First-principles data

- amorphous InGaZnO4 (cooled at 270 K/ps), Zn atom (neighbours O at 1.89, 1.92, 2.15 and 2.38 Å; nearest metal Zn at 3.03 Å; 1.73 Å from the defect) at an O vacancy (charge +2; the missing O was bonded to 1 In, 1 Ga and 1 Zn; nearest metals Zn at 1.7 Å, In at 2.1 Å, Ga at 2.9 Å, Zn at 3.2 Å and Zn at 3.5 Å): r²SCAN (remark: such values missed their lab check; a learned potential made the glass; includes a lasting rearrangement of the glass) C_Q(⁶⁷Zn) -37.5 MHz, EFG asymmetry parameter η 0.72
- CF₂ adsorption on the bare alpha-quartz SiO₂(0001) slab capped by siloxane bridges, not dissociated, surface concentration 0.70E14 cm-2: r²SCAN+rVV10 (remark: not checked against measurements) adsorption energy, defined as E(adsorbate/surface) − E(surface) − E(free adsorbate) -0.20 eV
- a-HfO₂ with a surface OH coverage of 6.7 per nm², reaction O-H* + HfCl4 → O-HfCl3* + HCl at a full inhibitor layer of ethanethiol (bound by EtSH + OH* → C2H5S* + H2O; 3.3 per nm²), less one molecule per cell,, 10 Pa gas pressure, 1.19 nm² cell: transition-state theory on optB88-vdW//r²SCAN+rVV10 (remark: not checked against measurements; one patch of a glass that a learned potential made; with estimated vibrations) log10 of the net rate per site in s⁻¹ at 150 °C, for this reaction in the absence of competing ones -3.0, log10 of the net rate per site in s⁻¹ at 250 °C, for this reaction in the absence of competing ones 0.0, log10 of the net rate per site in s⁻¹ at 350 °C, for this reaction in the absence of competing ones 2.1
- diamond cubic silicon [Fd3̄m, #227], substitutional Be (Be_Si), -1 charge state, S = 1/2, near-C3v symmetry: DD-PBE0 on HSE06 geometries (remark: probably depends on the cell's size) total spin population on the Be atoms 0.10 electrons, total spin population on the Si atoms 0.90 electrons
- C atom occupying a grain-boundary interstice in hcp Ru, asymmetric 86° boundary, (8 9̄ 1 5)/(4 3̄ 1̄ 1̄5), MLIP stability rank 35/84 (rank 1 most stable), solute coverage 0.97 atoms/nm²: RPBE (remark: not checked against measurements) segregation energy E_seg, referenced to the lowest-energy site in bulk Ru (negative means segregation is favorable) -0.53 eV
- polar orthorhombic zirconia, Ir-on-Zr substitution (Ir_Zr): r²SCAN with HSE06 band edges ZPL of the conduction-band-to-defect transition (initial charge state 0) 2.85 eV, relaxation energy E_rel (electron capture, initial charge 0) 0.88 eV, mean energy of the phonons coupled to electron capture by a center of charge 0 70 meV, lower bound on the electron–phonon coupling strength (Huang–Rhys S) for electron capture at defect charge 0 12.6, classical nonradiative multiphonon (NMP) barrier for electron capture in charge state 0 1.10 eV, free-to-bound emission linewidth at 300 K (electron capture in charge state 0) 0.62 eV
- *SiH₃F → *SiH₃ + *F over Mo(110): harmonic transition-state theory on optB88-vdW//rev-vdW-DF2 (remark: the same calculation in rev-vdW-DF2 missed its lab check on barriers; it probably has a faster way to split) 200 °C forward rate constant, log10(k/s⁻¹) -0.8, 300 °C forward rate constant, log10(k/s⁻¹) 1.6, 400 °C forward rate constant, log10(k/s⁻¹) 3.2, log10 of the site-normalized backward rate constant in s⁻¹ at unit coverages, 300 °C 2.0, log₁₀ of the surface reaction probability per collision from the gas phase at 300 °C 0.0